## In2GaTe2Se (I4mm), neutral antisite tellurium on the gallium sublattice (Te_Ga), 30-atom supercell, elemental reference states
r2SCAN+D3(BJ) results
remark: doubtful: it includes the strain energy of another functional's geometry
formation energy: 0.7 eV

## Bi5S7 (C2/m), neutral vacant sulfur site (Va_S) (site 4 of 4), 36-atom supercell, Bi-rich conditions
BLYP results
remark: doubtful: it includes the strain energy of another functional's geometry
formation energy: 0.4 eV

## La6YS8 (I4/mmm), neutral vacant sulfur site (Va_S) (5-fold site), 30-atom supercell, elemental reference states
HSE06 hybrid DFT results
remark: doubtful: it includes the strain energy of another functional's geometry
formation energy: 4.9 eV

## LaZr2Ir2 (I4/mmm), neutral antisite lanthanum on the zirconium sublattice (La_Zr), 25-atom supercell, elemental reference states
r2SCAN+SOC results
remark: doubtful: it includes the strain energy of another functional's geometry
formation energy: 1.3 eV

## YZrIr (P31m), neutral interstitial nitrogen atom (N_i), 27-atom supercell, elemental reference states
GGA-PBEsol results
formation energy: -2.5 eV

## MoNCl3 (P-1), neutral vacant nitrogen site (Va_N) (site 2 of 2), 40-atom supercell, elemental reference states
r2SCAN+rVV10 results
formation energy: 0.8 eV

## In4PAs3 (Pmn21), neutral As vacancy (site 2 of 3), 32-atom cell, from the pure elements
AM05 results
remark: doubtful: it includes the strain energy of another functional's geometry
formation energy: 2.2 eV

## CeRh3B2 (P6/mmm), neutral Ce vacancy, 36-atom cell, from the pure elements
GGA-PBEsol results
formation energy: 3.3 eV

## TaNb2WSe8 (Pmm2), neutral Nb vacancy (site 1 of 2), 48-atom cell, from the pure elements
PET-OMAD-S (machine-learned potential) results
remark: doubtful: it includes the strain energy of another functional's geometry
formation energy: 4.9 eV

## Sc12ZrAl3 (P4/mmm), neutral aluminum interstitial (Al_i), 32-atom supercell, elemental reference states
PET-OMat-S (machine-learned potential) results
formation energy: 1.6 eV

## Pb5SSe3Te (I4mm), neutral interstitial hydrogen atom (H_i), 30-atom supercell, elemental reference states
r2SCAN meta-GGA results
formation energy: 2.0 eV

## Y3VPd12 (P4/mmm), neutral vacant yttrium site (Va_Y) (site 1 of 2), 32-atom supercell, elemental reference states
SevenNet-0 (machine-learned potential) results
formation energy: 4.5 eV

## RbTlS (C2/m), neutral Tl vacancy, 36-atom cell, from the pure elements
HSE06 hybrid DFT results
remark: doubtful: it includes the strain energy of another functional's geometry
formation energy: 1.5 eV

## Y2Cu3Zn4Al (P-4m2), neutral aluminum interstitial (Al_i), 40-atom supercell, elemental reference states
PET-OMat-S (machine-learned potential) results
formation energy: 0.5 eV

## ordered AlAs0.25Sb0.75 (I-42m), neutral antisite arsenic on the aluminum sublattice (As_Al) (site 2 of 2), 32-atom supercell, elemental reference states
HSE06 hybrid DFT results
remark: doubtful: it includes the strain energy of another functional's geometry
formation energy: 1.9 eV

## MgZn3Sn2O8 (Imm2), neutral vacant zinc site (Va_Zn) (6-fold site), 28-atom supercell, elemental reference states
SOGGA11 results
remark: doubtful: it includes the strain energy of another functional's geometry
formation energy: 4.6 eV